Simulation summary

At the DFT-PBE level, GeSnSiN<sub>4</sub> in I2<sub>1</sub>2<sub>1</sub>2<sub>1</sub>, #24 (remark: doubtful: it includes the strain energy of another functional's geometry) shows a ΔE<sub>mix</sub> vs. I-42d GeSi<sub>2</sub>N<sub>4</sub> and I-42d GeSn<sub>2</sub>N<sub>4</sub> of 11.16 meV atom⁻¹.